Relaxed structures from a DFT study of the reaction Zr* + GeCl4(g) → [1 Ge in Zr's place]* + ZrCl4(g) at a top Zr atom (originally bonded to 6 O) on bare monoclinic ZrO2(-111)

They can include metastable forms and reference structures, such as a clean host or a free molecule. Learned potentials proposed many of the starting structures, and made any amorphous part.

A slab (GeO72Zr35), relaxed in r2SCAN+rVV10 with the first 36 atoms held:
108
Lattice="11.9703 0 0 -4.9808 11.1149 0 0 0 27.5" pbc="T T F"
O 8.003 3.232 6
O 2.352 6.937 6
O -3.298 10.642 6
O 10.682 0.442 6.446
O 5.031 4.147 6.446
O -0.619 7.852 6.446
O 4.436 0.532 6.537
O -1.214 4.237 6.537
O 5.106 7.942 6.537
O 8.232 0.659 6.926
Zr 9.528 2.347 6.899
O 2.582 4.364 6.926
Zr 3.877 6.052 6.899
O -3.069 8.069 6.926
Zr -1.773 9.757 6.899
O 1.8 2.027 7.142
O 8.12 5.732 7.142
O 2.47 9.437 7.142
Zr 3.832 2.599 7.155
Zr -1.819 6.304 7.155
Zr 4.501 10.009 7.155
Zr 6.307 0.128 7.431
Zr 0.589 0.353 7.428
Zr 0.657 3.833 7.431
Zr 6.909 4.058 7.428
Zr 6.976 7.538 7.431
Zr 1.258 7.763 7.428
O 5.876 2.143 7.948
O 0.226 5.848 7.948
O 6.546 9.553 7.948
O -0.562 2.257 8.149
O 5.758 5.962 8.149
O 0.108 9.667 8.149
O 8.593 3.098 8.498
O 2.943 6.803 8.498
O -2.708 10.508 8.498
O 3.787 2.943 9.147
O -1.896 6.639 9.132
O 4.436 10.356 9.135
O 6.7 0.238 9.531
O 1.049 3.912 9.5
O 7.354 7.594 9.525
O 0.246 0.3 9.718
O 6.575 4.005 9.723
O 0.896 7.705 9.723
Zr 5.565 2.078 10.066
Zr -0.132 5.785 10.062
Zr 6.191 9.473 10.06
O 4.271 0.476 10.234
Zr -0.266 2.271 10.243
O -1.4 4.173 10.199
O 4.918 7.866 10.223
Zr 6.052 5.979 10.327
Zr 0.39 9.696 10.289
Zr 8.639 3.594 10.496
Zr 2.958 7.305 10.506
Zr -2.679 11.01 10.508
O 9.752 1.727 10.608
O 4.093 5.413 10.608
O -1.579 9.137 10.566
Zr 8.452 0.127 10.772
Zr 2.792 3.827 10.753
Zr -2.855 7.544 10.753
O 1.798 1.877 11.072
O 2.423 9.276 11.052
O 8.121 5.517 11.158
O 1.638 5.676 11.287
O -4.02 9.416 11.279
O 7.364 2.051 11.36
O -1.108 6.704 11.647
O 4.578 2.947 11.68
O 5.209 10.345 11.663
O -0.171 2.825 12.198
O 6.075 6.514 12.339
O 0.35 10.115 12.332
O 3.192 7.3 12.652
O -2.421 11.072 12.654
O -3.235 7.522 12.81
O 3.041 11.103 12.801
O 2.449 3.745 12.853
O 9.278 3.644 13.039
Zr 1.429 1.821 13.329
Zr 1.999 5.753 13.364
Zr 2.044 9.201 13.394
Zr -3.679 9.505 13.374
Zr 7.729 1.99 13.504
Zr 7.78 5.607 13.526
O 0.178 0.179 13.62
Zr 4.546 3.302 13.646
Ge -0.952 3.634 13.581
O 6.645 3.849 13.619
O -0.095 5.199 13.654
Zr -1.237 7.101 13.679
Zr 5.104 10.667 13.695
O 0.883 7.484 13.82
O 5.766 1.53 13.927
Zr 5.093 7.241 13.914
O 6.408 8.925 13.944
Zr -0.552 10.955 13.919
O 3.88 5.339 14.25
O 3.289 1.771 14.347
O -1.808 9.144 14.292
O 3.916 9.09 14.35
O 9.326 1.271 14.48
O -2.465 5.883 14.577
O 0.114 2.723 14.652
O 0.966 10.06 14.809
O 6.56 6.344 14.875

A slab (GeO72Zr35), relaxed in r2SCAN+rVV10 with the first 36 atoms held:
108
Lattice="11.9703 0 0 -4.9808 11.1149 0 0 0 27.5" pbc="T T F"
O 8.003 3.232 6
O 2.352 6.937 6
O -3.298 10.642 6
O 10.682 0.442 6.446
O 5.031 4.147 6.446
O -0.619 7.852 6.446
O 4.436 0.532 6.537
O -1.214 4.237 6.537
O 5.106 7.942 6.537
O 8.232 0.659 6.926
Zr 9.528 2.347 6.899
O 2.582 4.364 6.926
Zr 3.877 6.052 6.899
O -3.069 8.069 6.926
Zr -1.773 9.757 6.899
O 1.8 2.027 7.142
O 8.12 5.732 7.142
O 2.47 9.437 7.142
Zr 3.832 2.599 7.155
Zr -1.819 6.304 7.155
Zr 4.501 10.009 7.155
Zr 6.307 0.128 7.431
Zr 0.589 0.353 7.428
Zr 0.657 3.833 7.431
Zr 6.909 4.058 7.428
Zr 6.976 7.538 7.431
Zr 1.258 7.763 7.428
O 5.876 2.143 7.948
O 0.226 5.848 7.948
O 6.546 9.553 7.948
O -0.562 2.257 8.149
O 5.758 5.962 8.149
O 0.108 9.667 8.149
O 8.593 3.098 8.498
O 2.943 6.803 8.498
O -2.708 10.508 8.498
O 3.774 2.947 9.145
O -1.882 6.665 9.137
O 4.44 10.352 9.133
O 6.686 0.226 9.518
O 1.053 3.919 9.5
O 7.368 7.601 9.521
O 0.252 0.304 9.739
O 6.575 4.005 9.734
O 0.896 7.711 9.714
Zr -0.109 5.779 10.041
Zr 5.556 2.072 10.061
Zr 6.2 9.48 10.063
O 4.249 0.48 10.221
O -1.416 4.193 10.155
O 4.93 7.869 10.2
Zr -0.276 2.299 10.27
Zr 6.049 5.981 10.302
Zr 0.38 9.698 10.283
Zr 8.639 3.577 10.515
Zr 2.969 7.324 10.497
Zr -2.69 11.021 10.531
O 9.756 1.715 10.589
O 4.105 5.415 10.607
O -1.586 9.139 10.583
Zr 8.45 0.124 10.749
Zr 2.794 3.832 10.755
Zr -2.855 7.541 10.762
O 2.42 9.286 11.042
O 1.745 1.897 11.13
O 8.13 5.537 11.14
O 7.333 2.009 11.324
O 1.67 5.704 11.264
O -4.019 9.383 11.308
O -1.071 6.713 11.641
O 4.557 2.936 11.672
O 5.214 10.343 11.667
O -0.213 3.004 12.2
O 6.1 6.516 12.319
O 0.362 10.159 12.317
O 3.271 7.342 12.632
O -2.415 11.048 12.654
O 9.161 3.533 12.811
O 3.06 11.111 12.783
O 2.47 3.792 12.862
O -3.176 7.475 12.878
Zr 2.088 5.8 13.34
Zr 1.3 1.924 13.377
Zr 7.781 5.526 13.406
Zr 2.074 9.254 13.384
Zr -3.639 9.499 13.385
Zr 7.711 1.98 13.474
O 0.182 0.211 13.634
Zr 4.506 3.294 13.643
Ge -1.086 3.868 13.591
O 6.606 3.85 13.59
O 0.088 5.275 13.635
Zr -1.128 7.071 13.619
O 0.916 7.556 13.738
Zr 5.11 10.693 13.699
O 5.722 1.542 13.915
Zr 5.163 7.257 13.914
Zr -0.562 10.97 13.9
O 6.441 8.949 13.963
O 3.216 1.794 14.34
O -2.221 5.43 14.281
O 3.946 5.372 14.261
O -1.763 9.106 14.291
O 3.949 9.109 14.356
O 9.272 1.272 14.497
O -0.064 2.827 14.626
O 6.696 6.354 14.814
O 0.981 10.091 14.793

A slab (GeO72Zr35), relaxed in r2SCAN+rVV10 with the first 36 atoms held:
108
Lattice="11.9703 0 0 -4.9808 11.1149 0 0 0 27.5" pbc="T T F"
O 8.003 3.232 6
O 2.352 6.937 6
O -3.298 10.642 6
O 10.682 0.442 6.446
O 5.031 4.147 6.446
O -0.619 7.852 6.446
O 4.436 0.532 6.537
O -1.214 4.237 6.537
O 5.106 7.942 6.537
O 8.232 0.659 6.926
Zr 9.528 2.347 6.899
O 2.582 4.364 6.926
Zr 3.877 6.052 6.899
O -3.069 8.069 6.926
Zr -1.773 9.757 6.899
O 1.8 2.027 7.142
O 8.12 5.732 7.142
O 2.47 9.437 7.142
Zr 3.832 2.599 7.155
Zr -1.819 6.304 7.155
Zr 4.501 10.009 7.155
Zr 6.307 0.128 7.431
Zr 0.589 0.353 7.428
Zr 0.657 3.833 7.431
Zr 6.909 4.058 7.428
Zr 6.976 7.538 7.431
Zr 1.258 7.763 7.428
O 5.876 2.143 7.948
O 0.226 5.848 7.948
O 6.546 9.553 7.948
O -0.562 2.257 8.149
O 5.758 5.962 8.149
O 0.108 9.667 8.149
O 8.593 3.098 8.498
O 2.943 6.803 8.498
O -2.708 10.508 8.498
O 3.758 2.957 9.145
O -1.857 6.689 9.138
O 4.454 10.377 9.128
O 6.674 0.201 9.493
O 1.058 3.925 9.514
O 7.378 7.63 9.511
O 0.26 0.332 9.75
O 6.556 4.012 9.749
O 0.906 7.713 9.723
Zr -0.09 5.775 10.04
Zr 5.546 2.06 10.054
O -1.417 4.195 10.133
Zr 6.21 9.499 10.059
O 4.224 0.486 10.193
O 4.942 7.881 10.187
Zr -0.305 2.347 10.31
Zr 6.055 6.001 10.278
Zr 0.387 9.7 10.28
Zr 8.605 3.597 10.531
Zr 2.981 7.334 10.497
Zr -2.691 11.029 10.53
O 9.767 1.736 10.649
O 4.107 5.429 10.61
O -1.571 9.145 10.622
Zr 8.443 0.132 10.734
Zr 2.815 3.849 10.765
Zr -2.843 7.533 10.755
O 2.448 9.301 11.027
O 8.132 5.607 11.05
O 1.697 1.922 11.186
O 7.28 1.933 11.26
O 1.686 5.709 11.286
O -4.004 9.378 11.316
O 4.56 2.939 11.678
O -1.044 6.655 11.66
O 5.231 10.351 11.659
O -0.224 3.173 12.335
O 6.122 6.462 12.316
O 0.426 10.264 12.278
O 8.748 3.595 12.604
O 3.371 7.39 12.625
O -2.384 11.056 12.663
O 8.084 0.021 12.779
O 2.509 3.826 12.89
O -3.134 7.433 12.889
Zr 7.799 5.462 13.305
Zr 2.207 5.847 13.343
Zr 2.154 9.3 13.346
Zr 1.412 1.888 13.386
Zr 7.713 2.036 13.419
O 0.935 7.643 13.436
Zr -3.602 9.478 13.372
O 0.223 0.231 13.612
Zr -1.042 7.101 13.603
Zr 4.535 3.301 13.665
Zr 5.145 10.745 13.678
O 6.527 3.875 13.755
O 5.726 1.538 13.884
Ge -0.713 3.992 13.864
Zr 5.255 7.268 13.934
Zr -0.498 10.978 13.882
O 6.496 8.973 13.96
O -2.063 5.229 14.122
O 0.332 5.437 14.107
O 4.001 5.43 14.291
O -1.698 9.056 14.252
O 9.357 1.388 14.389
O 3.248 1.78 14.367
O 4.007 9.157 14.363
O 0.198 2.817 14.786
O 6.809 6.372 14.775
O 1.018 10.062 14.774

A slab (GeO72Zr35), relaxed in r2SCAN+rVV10 with the first 36 atoms held:
108
Lattice="11.9703 0 0 -4.9808 11.1149 0 0 0 27.5" pbc="T T F"
O 8.003 3.232 6
O 2.352 6.937 6
O -3.298 10.642 6
O 10.682 0.442 6.446
O 5.031 4.147 6.446
O -0.619 7.852 6.446
O 4.436 0.532 6.537
O -1.214 4.237 6.537
O 5.106 7.942 6.537
O 8.232 0.659 6.926
Zr 9.528 2.347 6.899
O 2.582 4.364 6.926
Zr 3.877 6.052 6.899
O -3.069 8.069 6.926
Zr -1.773 9.757 6.899
O 1.8 2.027 7.142
O 8.12 5.732 7.142
O 2.47 9.437 7.142
Zr 3.832 2.599 7.155
Zr -1.819 6.304 7.155
Zr 4.501 10.009 7.155
Zr 6.307 0.128 7.431
Zr 0.589 0.353 7.428
Zr 0.657 3.833 7.431
Zr 6.909 4.058 7.428
Zr 6.976 7.538 7.431
Zr 1.258 7.763 7.428
O 5.876 2.143 7.948
O 0.226 5.848 7.948
O 6.546 9.553 7.948
O -0.562 2.257 8.149
O 5.758 5.962 8.149
O 0.108 9.667 8.149
O 8.593 3.098 8.498
O 2.943 6.803 8.498
O -2.708 10.508 8.498
O 3.766 2.98 9.144
O -1.858 6.709 9.132
O 4.465 10.382 9.137
O 6.693 0.227 9.5
O 1.052 3.91 9.513
O 7.38 7.63 9.512
O 0.262 0.316 9.749
O 6.557 4.014 9.739
O 0.927 7.727 9.729
Zr 5.519 2.066 10.049
Zr 6.234 9.474 10.046
O 4.218 0.484 10.127
O -1.418 4.186 10.096
Zr -0.098 5.776 10.052
O 4.928 7.89 10.186
Zr -0.297 2.315 10.286
Zr 6.047 6.007 10.285
Zr 0.398 9.705 10.297
Zr 8.618 3.617 10.479
Zr 2.965 7.326 10.522
Zr -2.683 11.041 10.538
O 9.729 1.73 10.58
O 4.106 5.44 10.64
Zr 8.453 0.143 10.734
O -1.528 9.14 10.669
Zr 2.794 3.855 10.77
Zr -2.816 7.523 10.774
O 2.5 9.336 11.035
O 8.124 5.602 11.053
O 1.71 1.93 11.182
O 7.269 1.972 11.287
O 1.664 5.689 11.278
O -3.98 9.377 11.316
O 4.524 2.915 11.688
O -1.109 6.549 11.655
O 5.272 10.364 11.666
O 0.54 10.512 12.227
O -0.381 2.942 12.274
O 6.156 6.56 12.294
O 8.886 3.603 12.586
O -2.329 11.031 12.635
O 3.368 7.403 12.677
O 8.187 0.104 12.872
O 2.455 3.861 12.891
O -3.108 7.441 12.921
O 0.865 7.791 12.927
Zr 7.623 2.09 13.337
Zr 7.865 5.536 13.306
Zr 2.179 9.329 13.288
Zr 1.342 2.009 13.425
Zr 2.112 5.876 13.39
Zr -3.524 9.486 13.376
O 6.54 3.919 13.513
Zr -0.917 7.074 13.635
Zr 5.262 10.714 13.628
O 0.283 0.241 13.699
Ge -1.41 3.385 13.725
Zr 4.494 3.363 13.661
Zr -0.483 11.015 13.848
Zr 5.244 7.266 13.909
O 6.513 8.989 13.896
O 5.753 1.618 14.038
O -1.994 5.131 14.09
O 9.594 1.836 14.187
O -1.639 9.083 14.239
O 3.241 1.819 14.332
O 4.02 5.413 14.264
O 4.059 9.204 14.34
O 0.526 5.929 14.506
O 0.1 2.978 14.648
O 1.011 10.007 14.718
O 6.814 6.357 14.762
